Computed values

Crystal	Space group	Functional	Result
Cs$_2$MgSiS$_4$	Fddd, no. 70	r²SCAN+rVV10 shifted to the HSE06 gap	refractive index extrapolated to infinite wavelength 1.91; high-frequency dielectric constant 3.64; real part of the complex refractive index at 589 nm 1.96; optical anisotropy Δn in the long-wavelength limit 0.050; birefringence value (Δn) at λ = 589 nm 0.056; ν$_d$ 26
Ba$_2$YAg$_5$Se$_6$	C2/m, no. 12	r²SCAN+rVV10 shifted to the HSE06 gap	refractive index extrapolated to infinite wavelength 2.66; high-frequency dielectric constant 7.07; real part of the complex refractive index at 589 nm 2.97; optical anisotropy Δn in the long-wavelength limit 0.100; birefringence value (Δn) at λ = 589 nm 0.072; direct-transition absorption onset at α = 1 × 10⁴ cm⁻¹ 2.24 eV
Cs$_3$Ca$_2$At$_2$Br$_5$	I4/mmm, no. 139	r²SCAN shifted to the HSE06 gap with spin–orbit coupling	refractive index extrapolated to infinite wavelength 1.81; high-frequency dielectric constant 3.29; real part of the complex refractive index at 589 nm 1.86; optical anisotropy Δn in the long-wavelength limit 0.027; birefringence value (Δn) at λ = 589 nm 0.033; ν$_d$ 22
CoAsTe	P2$_1$3, no. 198	r²SCAN shifted to the HSE06 gap	refractive index extrapolated to infinite wavelength 4.62; high-frequency dielectric constant 21.4; real part of the complex refractive index at 589 nm 5.83; direct-transition absorption onset at α = 1 × 10⁴ cm⁻¹ 1.20 eV; theoretical energy difference ΔE (absorption onset minus band gap) 0.16 eV; direct-transition absorption onset at α = 10 × 10⁴ cm⁻¹ 1.59 eV